According to r2SCAN molecular dynamics, the recoil ejection of AlCl2 from the surface of initially bare α-Al2O3(0001), then modified (O replaced by 2 Cl: 5.1 per nm²) (kick along the outward normal to the group AlCl2 as a whole, which has 2 Al-Cl bonds to the surface and whose Al lies 1.59 Å below the highest atom, 1.37 nm² cell at 0 K) (remark: not checked against measurements; may be off, as the trajectory didn't conserve energy well) has an estimated outward kinetic energy of the ejected AlCl3 after a recoil of 4.294 eV of 0.10 eV.